C12H14CuN4O5 (space group C2) / r2SCAN+rVV10 shifted to the HSE06 gap / direct optical absorption onset E_onset at 1 μm⁻¹ 3.40 eV / calculated excess of the optical onset over the energy gap 0.00 eV / direct optical absorption onset E_onset at 10 μm⁻¹ 3.42 eV / direct-transition absorption coefficient α(589 nm) 0.00 per μm / maximum theoretical PV efficiency for a 0.5-micrometer-thick absorber (direct absorption only) 0.9 %
Ba2Bi2Si4O13 (space group C2/c) / r²SCAN / silicon 3p occupation number per atom 0.9 / centroid of the occupied Si 3p PDOS (E_VBM = 0) -4.52 eV / oxygen 2p occupation number per atom 5.2 / centroid of the occupied O 2p PDOS (E_VBM = 0) -2.78 eV
TlAgHfS3 (space group P2_1/m) / r²SCAN / average electron effective mass 1.10 m_0
Sc6RuIr5 (space group Cmmm) / r²SCAN / total DOS at the Fermi energy calculated with SOC 0.21 per eV per atom / E_coh with spin-orbit coupling 6.22 eV per atom
Ti3AuN (space group Cmcm) / r²SCAN / volume per atom 14.1 Å3/atom
Ba2InGe (space group Amm2) / r²SCAN / local magnetic moment on In 0.07 μ_B
SrYZn10 (space group Pmmm) / r²SCAN / modulus of rigidity (G) 47.3 GPa / elastic modulus (E) 118 GPa / Poisson's ratio 0.25 / ρ_calc 6.63 g/cm^3 / modulus of hydrostatic compression 76.6 GPa / universal anisotropy 0.28
Sr2Ir3PtGe4 (space group P-4m2) / r²SCAN / CIELAB lightness 78 / colour parameter a* 3 / b* 4 / C*_ab 5